When ordered Ga0.5Al0.5BAs2 [Ima2] is calculated with PBEsol+D3(BJ) (remark: doubtful: it includes the strain energy of another functional's geometry), the energy difference ΔE with respect to the Amm2 ordered configuration is 21.77 meV atom⁻¹.

When InGaB2P4 [C2] (C2 order) is calculated with TM (remark: doubtful: it includes the strain energy of another functional's geometry), the energy difference ΔE with respect to the Amm2 ordered configuration is -11.13 meV atom⁻¹.

We ran MS1 on ordered Sn0.25Ge0.125Si0.625 [Imm2] (remark: doubtful: it includes the strain energy of another functional's geometry) and found that its energy difference ΔE with respect to the Amm2 ordered configuration is 12.37 meV atom⁻¹.

When Ni2BC [P-1] is calculated with PET-OMat-S (machine-learned potential), the energy difference ΔE with respect to the Amm2 ordered configuration is -24.23 meV atom⁻¹.

We ran vdW-DF3-opt1 on Ca1 Mg1 Se4 Zn2 [Pm] (remark: doubtful: it includes the strain energy of another functional's geometry) and found that its energy difference ΔE with respect to the Amm2 ordered configuration is -20.00 meV atom⁻¹.

We ran SevenNet-0 (machine-learned potential) on As3 Bi1 Ga4 [Amm2] (ordered variant in Imm2) and found that its energy difference ΔE with respect to the Amm2 ordered configuration is -0.001 meV atom⁻¹.

When Ba2Mg6Si2Ge [Imm2] is calculated with HSE06 (remark: doubtful: it includes the strain energy of another functional's geometry), the energy difference ΔE with respect to the Amm2 ordered configuration is 0.055 meV atom⁻¹.

When ordered Sc0.5In0.25Ga0.25N [Imm2] is calculated with PET-OMat-S (machine-learned potential), the energy difference ΔE with respect to the Amm2 ordered configuration is -13.44 meV atom⁻¹.

We ran r2SCAN on Ga1 N3 Sc2 [Cmcm] (ordered Cmcm structure with 44% unlike-atom pairs) and found that its energy difference ΔE with respect to the Amm2 ordered configuration is -27.89 meV atom⁻¹.

When Ta3NbRu2 [P1] is calculated with HISS (remark: doubtful: it includes the strain energy of another functional's geometry), the energy difference ΔE with respect to the Amm2 ordered configuration is 8.141 meV atom⁻¹.

We ran HSE06 on Ta2V2CrRh [P-1] (remark: doubtful: it includes the strain energy of another functional's geometry) and found that its energy difference ΔE with respect to the Amm2 ordered configuration is 33.40 meV atom⁻¹.

We ran HISS on Au2 Nb3 V1 [P1] (remark: doubtful: it includes the strain energy of another functional's geometry) and found that its energy difference ΔE with respect to the Amm2 ordered configuration is 14.44 meV atom⁻¹.

When Cd1 Pb3 S1 Se3 [Amm2] (ordered variant in Pm) is calculated with LDA (remark: doubtful: it includes the strain energy of another functional's geometry), the energy difference ΔE with respect to the Amm2 ordered configuration is -10.03 meV atom⁻¹.